SevenNet-0 (machine-learned potential) gives a neutral Ag vacancy in Ca2YAg [P4mm] (32-atom cell, from the pure elements) an E_form of 1.1 eV.